diamond (carbon), substitutional chlorine atom (Cl_C), total magnetic moment 3 μB for q = 0 and 2 μB for q = -1 by HSE (remark: the spin is unsure) => trap level E_t − E_v (0/−1) 3.97 eV, trap depth E_c − E_t (0/−1) 1.32 eV